[DFT (r2SCAN)] trigonal MgCd₃Se₂Te₂ [P3m1]: bulk modulus B = 44 GPa
[PET-OMat-S (machine-learned potential)] CsZn4Sb2As [P4/mmm]: bulk modulus B = 25 GPa